Simulation summary

Within HSE06 on r2SCAN geometries, an In atom (neighbours O at 2.10, 2.10, 2.12, 2.19 and 2.23 Å; nearest metal Zn at 2.98 Å; 3.66 Å from the defect) at an O vacancy holding one H (charge 0; as H on metal; the missing O was bonded to 1 In, 1 Ga and 1 Zn; nearest metals Zn at 1.9 Å, In at 2.3 Å, Ga at 3.2 Å, In at 3.7 Å and In at 3.8 Å) in low-density amorphous InGaZnO$_{4}$ (5.24 g/cm³) (remark: not checked against measurements; a learned potential made the glass; it may ionize in a larger cell; this method's Ga and In couplings were 30 to 70% too small in two measured radicals; the isotropic part lacks core polarization; this form is never the stable one in HSE06) is found to have an isotropic ¹¹⁵In hyperfine coupling of 501 MHz, a principal ¹¹⁵In hyperfine value (smallest in size) of 497 MHz, a principal ¹¹⁵In hyperfine value (middle in size) of 497 MHz and a principal ¹¹⁵In hyperfine value (largest in size) of 510 MHz.